- Ti4NbCN4 (R3m): MACE-MPA-0 (machine-learned potential) G_Hill 169.8 GPa, Hill Young's modulus EH 422.9 GPa, elastic modulus C11 494.6 GPa, elastic modulus C12 156.3 GPa, elastic modulus C13 186.4 GPa, elastic modulus C33 446.6 GPa
- ordered Ge0.5Sn0.5Pb2C2 (I-4): PET-OMat-S (machine-learned potential) G_Hill 47.89 GPa, Hill Young's modulus EH 117.9 GPa, elastic modulus C11 129.4 GPa, elastic modulus C12 40.03 GPa, elastic modulus C13 50.62 GPa, elastic modulus C33 116.2 GPa
- Al2NP (R3m): rev-vdW-DF2 G_Hill 58.37 GPa, Hill Young's modulus EH 149.1 GPa, elastic modulus C11 188.4 GPa, elastic modulus C12 62.40 GPa, elastic modulus C13 60.95 GPa, elastic modulus C33 271.3 GPa
- BaYBi (I4/mmm): PET-MAD-S 1.6 (machine-learned potential) G_Hill 17.14 GPa, Hill Young's modulus EH 44.08 GPa, elastic modulus C11 52.57 GPa, elastic modulus C12 27.99 GPa, elastic modulus C13 20.63 GPa, elastic modulus C33 65.82 GPa
- FeBi2F8 (C2/m): DFT-PBEsol G_Hill 25.82 GPa, Hill Young's modulus EH 69.35 GPa, largest atomic spin magnetic moment 3.427 Bohr magnetons, isotropic Poisson ratio (VRH) 0.343, longitudinal wave velocity of the polycrystalline aggregate 4.060 km/s, isotropic aggregate VS 1.986 km/s
- La4Pt3Zn (Pmm2): PET-OMat-S (machine-learned potential) G_Hill 16.47 GPa, Hill Young's modulus EH 45.80 GPa, isotropic Poisson ratio (VRH) 0.390, longitudinal wave velocity of the polycrystalline aggregate 3.083 km/s, isotropic aggregate VS 1.310 km/s, Debye characteristic temperature from elastic data 148.7 K
- Fe2NiPb (P4/mmm): DFT-r2SCAN (remark: doubtful) G_Hill 40.64 GPa, Hill Young's modulus EH 110.5 GPa, isotropic Poisson ratio (VRH) 0.359
- ordered GeS0.25Se0.75 (P4/mmm): DFT-PBEsol G_Hill 49.88 GPa, Hill Young's modulus EH 120.3 GPa, elastic modulus C11 131.8 GPa, elastic modulus C12 65.07 GPa, elastic modulus C13 7.23 GPa, elastic modulus C33 190.1 GPa
- GaB5P6 (P3m1): SevenNet-l3i5 (machine-learned potential) G_Hill 61.21 GPa, Hill Young's modulus EH 159.3 GPa, elastic modulus C11 202.2 GPa, elastic modulus C12 76.74 GPa, elastic modulus C13 95.05 GPa, elastic modulus C33 285.3 GPa
- Ta4Pt5Pd (P4/mmm): PET-MAD-S 1.6 (machine-learned potential) G_Hill 99.18 GPa, Hill Young's modulus EH 258.7 GPa, elastic modulus C11 381.3 GPa, elastic modulus C12 105.9 GPa, elastic modulus C13 161.6 GPa, elastic modulus C33 365.4 GPa
- Li3Tl (Fm-3m): PET-OMat-S (machine-learned potential) G_Hill 12.88 GPa, Hill Young's modulus EH 32.25 GPa, elastic modulus C11 29.12 GPa, elastic modulus C12 17.99 GPa, elastic modulus C44 22.32 GPa, isotropic Poisson ratio (VRH) 0.252
- Mg2InSbO6 (R3): DFT-PBEsol G_Hill 81.13 GPa, Hill Young's modulus EH 208.0 GPa, elastic modulus C11 280.1 GPa, elastic modulus C12 117.5 GPa, elastic modulus C13 97.14 GPa
- InAl4BAs6 (P3m1): DFT-PBEsol G_Hill 37.12 GPa, Hill Young's modulus EH 95.17 GPa, elastic modulus C11 121.4 GPa, elastic modulus C12 48.79 GPa, elastic modulus C13 40.47 GPa, elastic modulus C33 153.8 GPa
- BaSrHgPb (F-43m): DFT (LDA) G_Hill 19.59 GPa, Hill Young's modulus EH 49.55 GPa, elastic modulus C11 55.02 GPa, elastic modulus C12 25.08 GPa, elastic modulus C44 23.46 GPa, isotropic Poisson ratio (VRH) 0.265
- YScAl6 (P4/mmm): PET-MAD-S 1.6 (machine-learned potential) G_Hill 61.07 GPa, Hill Young's modulus EH 144.2 GPa, elastic modulus C11 146.7 GPa, elastic modulus C12 37.91 GPa, elastic modulus C13 40.49 GPa, elastic modulus C33 146.4 GPa
- SnB2O3F2 (P31m): SevenNet-0 (machine-learned potential) G_Hill 31.35 GPa, Hill Young's modulus EH 77.44 GPa, elastic modulus C11 171.4 GPa, elastic modulus C12 51.39 GPa, elastic modulus C13 14.55 GPa, elastic modulus C33 43.23 GPa
- Ta2WAl (P4/mmm): PET-MAD-S 1.6 (machine-learned potential) G_Hill 77.55 GPa, Hill Young's modulus EH 203.0 GPa, elastic modulus C11 248.3 GPa, elastic modulus C12 146.9 GPa, elastic modulus C13 131.2 GPa, elastic modulus C33 276.4 GPa
- Na2SiSTe2 (I4mm): PET-OMat-S (machine-learned potential) G_Hill 6.61 GPa, Hill Young's modulus EH 18.33 GPa, isotropic Poisson ratio (VRH) 0.386, longitudinal wave velocity of the polycrystalline aggregate 3.201 km/s, isotropic aggregate VS 1.377 km/s, Debye characteristic temperature from elastic data 151.3 K
- MnFe2PtNi2 (C2/m): PET-OMat-S (machine-learned potential) G_Hill 69.07 GPa, Hill Young's modulus EH 172.9 GPa, isotropic Poisson ratio (VRH) 0.252, longitudinal wave velocity of the polycrystalline aggregate 4.405 km/s, isotropic aggregate VS 2.537 km/s, Debye characteristic temperature from elastic data 362.8 K
- Na2LaInSe4 (P2/m), with the lattice vectors of Na2LaBiSe4: DFT-PBEsol G_Hill 18.11 GPa, Hill Young's modulus EH 45.38 GPa, isotropic Poisson ratio (VRH) 0.253, longitudinal wave velocity of the polycrystalline aggregate 3.405 km/s, isotropic aggregate VS 1.958 km/s
- ZrRhAl5 (P4/mmm): SevenNet-l3i5 (machine-learned potential) G_Hill 39.51 GPa, Hill Young's modulus EH 105.3 GPa, elastic modulus C11 156.2 GPa, elastic modulus C12 55.01 GPa, elastic modulus C13 90.96 GPa, elastic modulus C33 173.6 GPa
- TaSi4C5 (P3m1): GFN1-xTB (tight binding) (remark: doubtful: the cell is unstable against strain in DFT) G_Hill 97.75 GPa, Hill Young's modulus EH 249.2 GPa, elastic modulus C11 343.6 GPa, elastic modulus C12 119.5 GPa, elastic modulus C13 87.73 GPa, elastic modulus C33 383.0 GPa
- WPd4 (R-3m): EAM (force field) G_Hill 38.86 GPa, Hill Young's modulus EH 108.2 GPa, elastic modulus C11 232.8 GPa, elastic modulus C12 138.9 GPa, elastic modulus C13 122.1 GPa, elastic modulus C33 266.5 GPa
- TiW4 (I4/m): EAM (force field) G_Hill 129.1 GPa, Hill Young's modulus EH 329.7 GPa, elastic modulus C11 408.3 GPa, elastic modulus C12 149.4 GPa, elastic modulus C13 170.6 GPa, elastic modulus C33 417.0 GPa
- Mg2Y3In (P-3m1): PET-OMat-S (machine-learned potential) G_Hill 28.06 GPa, Hill Young's modulus EH 70.18 GPa, elastic modulus C11 95.73 GPa, elastic modulus C12 27.57 GPa, elastic modulus C13 17.56 GPa, elastic modulus C33 105.1 GPa
- Cu2HgGeTe4 (Aem2): PET-MAD-S 1.6 (machine-learned potential) G_Hill 16.72 GPa, Hill Young's modulus EH 44.88 GPa, ω_max(Γ) of the simulation cell 201.9 cm^-1, energy relative to the I-42m ordering 53.68 meV atom⁻¹, isotropic Poisson ratio (VRH) 0.342, longitudinal wave velocity of the polycrystalline aggregate 3.274 km/s
- LiAg2SbCl6 (R3): PET-MAD-S 1.6 (machine-learned potential) G_Hill 7.33 GPa, Hill Young's modulus EH 20.33 GPa, elastic modulus C11 40.50 GPa, elastic modulus C12 25.65 GPa, elastic modulus C13 25.48 GPa, elastic modulus C33 35.64 GPa
- B3AlN3Sb (Pm): PET-MAD-S 1.6 (machine-learned potential) G_Hill 31.37 GPa, Hill Young's modulus EH 80.47 GPa, isotropic Poisson ratio (VRH) 0.282, longitudinal wave velocity of the polycrystalline aggregate 5.154 km/s, isotropic aggregate VS 2.837 km/s, Debye characteristic temperature from elastic data 412.5 K
- Ta3Mo4 (R3m): EAM (force field) G_Hill 96.69 GPa, Hill Young's modulus EH 254.9 GPa, total-energy difference E − E_I4/mmm -24.04 meV atom⁻¹, isotropic Poisson ratio (VRH) 0.318, longitudinal wave velocity of the polycrystalline aggregate 5.216 km/s, isotropic aggregate VS 2.695 km/s
- NbRh3B (Pm-3m): PET-MAD-S 1.6 (machine-learned potential) G_Hill 95.53 GPa, Hill Young's modulus EH 251.5 GPa, elastic modulus C11 437.7 GPa, elastic modulus C12 123.5 GPa, elastic modulus C44 67.67 GPa, isotropic Poisson ratio (VRH) 0.316
- Pt3Ag5 (P4/mmm): DFT-PBEsol G_Hill 49.74 GPa, Hill Young's modulus EH 135.6 GPa, total-energy difference E − E_R-3m 24.01 meV atom⁻¹, isotropic Poisson ratio (VRH) 0.363, longitudinal wave velocity of the polycrystalline aggregate 3.967 km/s, isotropic aggregate VS 1.841 km/s
- LaInGeN2O2 (P3m1): MACE-MPA-0 (machine-learned potential) (remark: doubtful: the cell is unstable against strain in DFT) G_Hill 11.47 GPa, Hill Young's modulus EH 33.19 GPa, elastic modulus C11 123.6 GPa, elastic modulus C12 102.3 GPa, elastic modulus C13 74.28 GPa, elastic modulus C33 200.2 GPa